crystal  symmetry  system  method  result  experiment
Ba4Mn3N6 (barium manganese nitride)  Pbcn, orthorhombic  -  DFT (r2SCAN)  mass density 5.92 g/cm3; formation energy ΔE_cp relative to the most competing phases -24 meV atom⁻¹; atomisation energy per atom 4.41 eV per atom  density 5.94 g/cm³ (298 K, X-ray density, synchrotron powder XRD)
Ta6OsSi2 (tantalum osmium silicide)  I4/mcm, tetragonal  -  DFT (PBE)  mass density 14.60 g/cm3; formation energy ΔE_cp relative to the most competing phases 59 meV atom⁻¹; atomisation energy per atom 7.81 eV per atom; electronic DOS g(E_F) 0.77 per eV per atom  -
cadmium orthosilicate (Cd2SiO4)  Fddd, orthorhombic  -  DFT (r2SCAN)  mass density 6.01 g/cm3; atomisation energy per atom 4.67 eV per atom  -
NaPt2Si2 (sodium platinum silicide)  P4/nmm, tetragonal  treated as non-magnetic  DFT (PBE)  mass density 8.93 g/cm3; atomisation energy per atom 4.87 eV per atom; electronic DOS g(E_F) 0.45 per eV per atom  -
Ba4Sr3V2O11 (barium strontium vanadium oxide)  I4/mmm, tetragonal  -  r2SCAN+U+rVV10  mass density 5.75 g/cm3; formation energy ΔE_cp relative to the most competing phases 55 meV atom⁻¹; electronic DOS g(E_F) 0.13 per eV per atom  -
magnesium fluorosilicate (MgSiF6)  Fm-3m, cubic  -  DFT (r2SCAN)  mass density 2.82 g/cm3; formation energy ΔE_cp relative to the most competing phases 9 meV atom⁻¹; atomisation energy per atom 5.06 eV per atom  -
Sc-Ga compound Sc5Ga3  Cmcm, orthorhombic  -  DFT (r2SCAN)  mass density 4.40 g/cm3; formation energy ΔE_cp relative to the most competing phases 114 meV atom⁻¹; atomisation energy per atom 4.07 eV per atom; electronic DOS g(E_F) 0.81 per eV per atom  -
CaMoO4  I41/amd  -  DFT (r2SCAN)  mass density 3.72 g/cm3; formation energy ΔE_cp relative to the most competing phases 43 meV atom⁻¹; atomisation energy per atom 5.89 eV per atom  CaMoO4 (powellite (scheelite type), I41/a): density 4.256 g/cm³ (298 K, X-ray density, X-ray diffraction)
Ra3Cd2O3S2  R3m, rhombohedral  -  r2SCAN+rVV10  mass density 6.85 g/cm3; formation energy ΔE_cp relative to the most competing phases 29 meV atom⁻¹; atomisation energy per atom 4.20 eV per atom  -
Be2MoF6 (beryllium molybdenum fluoride)  Amm2, orthorhombic  -  r2SCAN+U  mass density 2.39 g/cm3; formation energy ΔE_cp relative to the most competing phases 131 meV atom⁻¹  -
Ti3Co4Ge3  Imm2  -  DFT (r2SCAN)  mass density 7.32 g/cm3; formation energy ΔE_cp relative to the most competing phases 15 meV atom⁻¹; atomisation energy per atom 4.99 eV per atom; electronic DOS g(E_F) 0.34 per eV per atom  -
Sm3Ir4Ga4  Immm  -  DFT (PBE)  mass density 11.67 g/cm3; electronic DOS g(E_F) 0.67 per eV per atom  -
CaFe4As2 (calcium iron arsenide)  P42/mnm, tetragonal  -  DFT (r2SCAN)  mass density 6.28 g/cm3; formation energy ΔE_cp relative to the most competing phases 85 meV atom⁻¹; atomisation energy per atom 4.12 eV per atom; electronic DOS g(E_F) 0.37 per eV per atom  -
hollandite-type RbCr4O8  -  -  DFT (PBE)  mass density 4.82 g/cm3; formation energy ΔE_cp relative to the most competing phases 22 meV atom⁻¹; atomisation energy per atom 5.20 eV per atom; electronic DOS g(E_F) 0.27 per eV per atom  -
CaMoF3 (calcium molybdenum fluoride)  Pm-3m, cubic  -  DFT (r2SCAN)  mass density 3.80 g/cm3; atomisation energy per atom 4.33 eV per atom  -
Ba2HfTiO6 (barium hafnium titanium oxide)  Fm-3m, cubic  -  DFT (r2SCAN)  mass density 7.29 g/cm3; formation energy ΔE_cp relative to the most competing phases 5 meV atom⁻¹; atomisation energy per atom 6.74 eV per atom  -
K2FeO3 (potassium iron oxide)  C2/c, monoclinic  -  r2SCAN+U  mass density 3.30 g/cm3  -
CoMnF4  P2/m  -  r2SCAN+U  mass density 4.28 g/cm3; formation energy ΔE_cp relative to the most competing phases 63 meV atom⁻¹  -
Cs2CdICl3  P21/m, monoclinic  -  r2SCAN+rVV10  mass density 3.79 g/cm3; formation energy ΔE_cp relative to the most competing phases 41 meV atom⁻¹; atomisation energy per atom 2.99 eV per atom  -
MnBr2·2H2O  Immm  -  r2SCAN+rVV10  mass density 3.33 g/cm3; formation energy ΔE_cp relative to the most competing phases 14 meV atom⁻¹; atomisation energy per atom 3.50 eV per atom  MnBr2(H2O)2 (CoCl2·2H2O type, monoclinic, C2/m): density 3.102 g/cm³ (298 K, X-ray density)
Rh-Zn-Pb compound RhZnPb  Pnma, orthorhombic  -  DFT (r2SCAN)  mass density 11.64 g/cm3; atomisation energy per atom 3.43 eV per atom; electronic DOS g(E_F) 0.33 per eV per atom  -
Tl2BiF5 (thallium bismuth fluoride)  Cmcm, orthorhombic  -  DFT (r2SCAN)  mass density 7.87 g/cm3; formation energy ΔE_cp relative to the most competing phases 32 meV atom⁻¹; atomisation energy per atom 3.59 eV per atom  -
LaTa8N  I4/mmm  -  DFT (r2SCAN)  mass density 14.52 g/cm3; atomisation energy per atom 7.40 eV per atom; electronic DOS g(E_F) 1.06 per eV per atom  -
Rb4RaAs2 (rubidium radium arsenide)  Pnma, orthorhombic  -  r2SCAN+rVV10  mass density 4.16 g/cm3; formation energy ΔE_cp relative to the most competing phases 4 meV atom⁻¹; atomisation energy per atom 2.21 eV per atom  -
Tl2HgBr4 (thallium mercury bromide)  P21, monoclinic  -  r2SCAN+rVV10  mass density 6.52 g/cm3; formation energy ΔE_cp relative to the most competing phases 36 meV atom⁻¹; atomisation energy per atom 2.39 eV per atom  -
Rb2WSe4  C2/m  -  DFT (PBE)  mass density 3.86 g/cm3; formation energy ΔE_cp relative to the most competing phases 26 meV atom⁻¹; atomisation energy per atom 3.74 eV per atom  -
Zr-Mn-Zn-Sn compound ZrMn5Zn3Sn  Cm, monoclinic  -  r2SCAN+rVV10  mass density 7.20 g/cm3; formation energy ΔE_cp relative to the most competing phases 105 meV atom⁻¹; atomisation energy per atom 3.28 eV per atom; electronic DOS g(E_F) 0.47 per eV per atom  -
NaTmTe2  R-3m  -  DFT (r2SCAN)  mass density 6.01 g/cm3; formation energy ΔE_cp relative to the most competing phases -103 meV atom⁻¹  -
KFeAuAs2  I-4m2  -  DFT (PBE)  mass density 6.33 g/cm3; formation energy ΔE_cp relative to the most competing phases 192 meV atom⁻¹; atomisation energy per atom 3.14 eV per atom; electronic DOS g(E_F) 0.55 per eV per atom  -
Gd-Bi compound Gd2Bi  I4/mmm, tetragonal  -  DFT (r2SCAN)  mass density 9.43 g/cm3; formation energy ΔE_cp relative to the most competing phases -34 meV atom⁻¹; atomisation energy per atom 4.25 eV per atom; electronic DOS g(E_F) 0.46 per eV per atom  -
Cu2MgNi2O5 (copper magnesium nickel oxide)  C2/m, monoclinic  -  DFT (r2SCAN)  mass density 6.08 g/cm3; atomisation energy per atom 4.63 eV per atom  -
PdAg2Bi3  P63/mcm  -  DFT (r2SCAN)  mass density 10.60 g/cm3; atomisation energy per atom 2.82 eV per atom; electronic DOS g(E_F) 0.37 per eV per atom  -